Crystal  Symmetry  Case  Functional  Result
VW2B2  #127  carbon at the boron position, 1/12 substitution  r2SCAN+SOC  ΔE_sub 2.11 eV
Ti2Te3  #12  (010) surface, 7.5 Å thin film  DFT-r2SCAN  E_vac − E_VBM 4.54 eV
Ta2RuFe3  P63/mmc  (10-10) surface, 8.2 Å film  DFT-PBEsol  vacuum work function 4.40 eV
PtBiSe  #31  -  PET-MAD-S 1.6 (machine-learned potential)  cell volume per atom 24.0 Å^3/atom